Calculated properties

ZrV₃Mo₂Ge₄ (space group Amm2, #38) by r2SCAN -> S-wave velocity of the polycrystalline material 3.391 km/s, elastic Debye temperature θ_D 453.3 K
AlGa₃Sb₄O₁₆ (space group C2, #5) by SevenNet-l3i5 (machine-learned potential) -> S-wave velocity of the polycrystalline material 3.850 km/s, elastic Debye temperature θ_D 576.6 K
Cu₂Ga₄P₂Se₃S (space group C2, #5) by PET-OMAD-S (machine-learned potential) -> S-wave velocity of the polycrystalline material 2.606 km/s, elastic Debye temperature θ_D 317.1 K
Nb₆CoRh (space group Pm3̄, #200) by r2SCAN -> S-wave velocity of the polycrystalline material 3.187 km/s, elastic Debye temperature θ_D 415.9 K
BaMn₂PAs (space group I4mm, #107) by PBEsol -> S-wave velocity of the polycrystalline material 2.766 km/s, elastic Debye temperature θ_D 346.2 K
CoRh₂Se₂S₂ (space group Imma, #74) by PBEsol -> S-wave velocity of the polycrystalline material 2.504 km/s, elastic Debye temperature θ_D 328.9 K
FeCo₃ (space group I4/mmm, #139) by PBEsol -> S-wave velocity of the polycrystalline material 3.311 km/s, elastic Debye temperature θ_D 501.4 K
PbCd3SeS3 (space group Cm) by PET-MAD-S 1.6 (machine-learned potential) -> S-wave velocity of the polycrystalline material 1.589 km/s, elastic Debye temperature θ_D 177.1 K
Hf4Ir4Co4Zn3In (space group P-43m) by PET-OMat-S (machine-learned potential) -> S-wave velocity of the polycrystalline material 2.191 km/s, elastic Debye temperature θ_D 295.7 K
W2Ru2CuNi3 (space group Fmmm) by HSE06 -> S-wave velocity of the polycrystalline material 2.934 km/s, elastic Debye temperature θ_D 420.7 K
CsRbF4 (space group Cmmm) by PBEsol -> S-wave velocity of the polycrystalline material 1.760 km/s, elastic Debye temperature θ_D 216.2 K
Ba3Sr5Ca2Zn2 (space group Imm2) by PET-OMat-S (machine-learned potential) -> S-wave velocity of the polycrystalline material 1.601 km/s, elastic Debye temperature θ_D 147.3 K
BaTeSe₂ (space group C2/c, #15) by r2SCAN -> S-wave velocity of the polycrystalline material 1.319 km/s, elastic Debye temperature θ_D 134.7 K
SrCaZn₂Cl₈ (space group I4̄, #82) by SevenNet-0 (machine-learned potential) -> S-wave velocity of the polycrystalline material 2.020 km/s, elastic Debye temperature θ_D 229.6 K
TaNb2Mo3Co15Pt3 (space group P1) by PET-OMat-S (machine-learned potential) -> S-wave velocity of the polycrystalline material 3.164 km/s, elastic Debye temperature θ_D 452.3 K
CsRbNiCl₅ (space group Imm2, #44) by PET-OMat-S (machine-learned potential) -> S-wave velocity of the polycrystalline material 1.257 km/s, elastic Debye temperature θ_D 130.5 K
Mg3CdCu6Si2 (space group P3m1) by MACE-MPA-0 (machine-learned potential) -> S-wave velocity of the polycrystalline material 2.915 km/s, elastic Debye temperature θ_D 395.4 K
IrPTe (space group P2₁/c, #14) by optPBE-vdW -> S-wave velocity of the polycrystalline material 2.925 km/s, elastic Debye temperature θ_D 355.8 K
Cd₅PbS₆ (space group C2/m, #12) by r2SCAN -> S-wave velocity of the polycrystalline material 2.329 km/s, elastic Debye temperature θ_D 279.8 K
Fe₁₂Ga₂SiGe (space group I4/mmm, #139) by MACE-MPA-0 (machine-learned potential) -> S-wave velocity of the polycrystalline material 2.991 km/s, elastic Debye temperature θ_D 436.7 K
Ca₂BiF (space group P2₁/c, #14) by PBEsol -> S-wave velocity of the polycrystalline material 2.123 km/s, elastic Debye temperature θ_D 238.5 K
Ba₄Cu₂Au (space group C2/m, #12) by PBEsol -> S-wave velocity of the polycrystalline material 1.293 km/s, elastic Debye temperature θ_D 129.6 K
Hg₂Zn₇CdS₄Se₆ (space group Cm, #8) by PET-OMAD-S (machine-learned potential) -> S-wave velocity of the polycrystalline material 2.026 km/s, elastic Debye temperature θ_D 238.5 K
CoPd₅Cu₆Sn₄ (space group Fmmm, #69) by PET-OMat-S (machine-learned potential) -> S-wave velocity of the polycrystalline material 1.770 km/s, elastic Debye temperature θ_D 240.4 K